First-principles data

Q: What does rev-vdW-DF2 give for atomic S on the Si-terminated C49-TiSi2(021) surface (axes a < c < b, 1.2 S atoms/nm², most stable site) (remark: the real surface would probably be partly covered by its own adatoms)?
A: The vertical position of S above the clean surface's outermost atoms is 0.86 Å, the S–Si NN distance is 2.14 Å, the S–Ti NN distance is 2.52 Å and the net Bader charge of S is -1.09 e.